A neutral vacancy on the tin sublattice (VSn) (next to 4 Ge) in Ge8 Si1 Sn3 (Pmm2, orthorhombic) (24-atom cell, from the pure elements) was studied in PET-OMAD-S (machine-learned potential), where its defect formation energy equals 2.38 eV.